{"formula": "zinc-blende SiGe", "sg": "F-43m", "case": "Tc on Si's site, an ordered alloy, net spin 2 μB at charge +1 and 1 μB at charge 0", "xc": "DFT (r2SCAN)", "remark": "one charge would lose its carrier to a band", "mass-weighted displacement ΔQ between the charge states (+1/0) [amu^½ Å]": 0.89, "largest displacement of an atom between the charge states (+1/0) [Å]": 0.04}
{"formula": "fragmentation of adsorbed Ru(C2H4)F4 into RuF4 and C2H4 adspecies on Al-terminated RuAl(100)", "xc": "r²SCAN+rVV10//rev-vdW-DF2", "remark": "this method puts whole depositions too far uphill", "reaction energy (each species adsorbed separately) [eV]": 0.56}
{"formula": "polar orthorhombic Hf0.5Zr0.5O2 whose cation sites are 12.5% Y and 6.25% Ge, with 3.12% of the O sites vacant to compensate", "case": "zero stress, one Hf13Zr13Y4Ge2O62 special quasirandom structure (SQS)", "xc": "DFT (PBEsol)", "remark": "not checked against measurements", "mean optical permittivity": 5.09}
{"formula": "MAX-phase Nb2GaC", "case": "relaxed using the r2SCAN functional", "xc": "DFT (r2SCAN)", "product ρλ of resistivity and mean free path (constant mean free path, along a) [×10⁻¹⁶ Ω m²]": 10.8, "product ρλ of resistivity and mean free path (constant mean free path, along c) [×10⁻¹⁶ Ω m²]": 24.6, "product ρλ of resistivity and mean free path (constant mean free path, from the conductivity's mean over directions) [×10⁻¹⁶ Ω m²]": 13.3}